Simulation summary

Formula; Space group; System; Functional; Remark; Result
trigonal Mo2TaN3; P-31m; -; vdW-DF-C09; -; DOS near EF (about ±0.4 eV) 0.420 states/eV per atom
monoclinic RaS2(010); C2/c; 7.2 Å film; HSE06 hybrid DFT; -; electron affinity (EA) 1.43 eV
Ta5W6Mo; Immm; neutral W vacancy (next to 2 Mo and 6 Ta), 24-atom cell, from the pure elements; r2SCAN+rVV10; -; formation energy 3.77 eV
monoclinic SnTaSSe3; Pm; two-dimensional structure, 4 layers; r2SCAN+rVV10; doubtful; WF 5.30 eV
tetragonal copper zinc tin sulphide; I-4; rhenium-for-copper substitution (Re(Cu)) (site 2 of 2), 1 in 8; PET-OMat-S (machine-learned potential); -; substitution energy E_sub 2.95 eV
hexagonal gallium sesquioxide; P63/mmc; -; HSE06 hybrid DFT; -; "unit cell dimension a 3.146 angstrom; lattice parameter c 11.92 angstrom"
tetragonal Y8Si5As; I-4; -; r2SCAN meta-GGA; -; "unit cell dimension a 8.776 angstrom; lattice parameter c 8.782 angstrom"
tetragonal Pt3RuY4; P4/mmm; neutral ruthenium-on-yttrium antisite defect (Ru(Y)) (14-fold site), 32-atom cell, from the pure elements; r2SCAN meta-GGA; -; formation energy 3.76 eV
monoclinic SnTa2HfSe8; P2/m; two-dimensional structure, 1 layer; DFT-LDA; -; DOS near EF (about ±0.2 eV) 0.237 states/eV per atom
Rh2Mg; -; (10-10)-oriented film, about 13 Å thick, with Al for the outermost Mg; r2SCAN meta-GGA; -; DOS near EF (about ±0.2 eV) 0.677 states/eV per atom
hexagonal AlMn3Nb2; P63/mmc; -; DFT (PBEsol); -; bulk modulus 220 GPa
BaLa2FeS5; I4/mcm; Al substituting for Fe, 1 in 4; r2SCAN+rVV10; -; "net spin magnetisation per cell 11 Bohr magnetons; largest on-site spin moment 3.253 Bohr magnetons"
monoclinic KN2O2SF5; P21/m; phosphorus-for-oxygen substitution (P(O)) (2-fold site), 1 in 8; r2SCAN+rVV10; -; "net spin magnetisation per cell 1 Bohr magnetons; largest on-site spin moment 0.261 Bohr magnetons"
WAlO4; C2/m; (110) surface, 4.8 Å film; r2SCAN+rVV10; -; surface energy 1.71 J m⁻²
hexagonal AlNb4SiC2; P-6m2; -; DFT-LDA; -; DOS near EF (about ±0.4 eV) 0.394 states/eV per atom
monoclinic Mo3WSe8; Cm; -; r2SCAN+D3(BJ); doubtful: it includes the strain energy of another functional's geometry; formation energy from the elements -0.72 eV/atom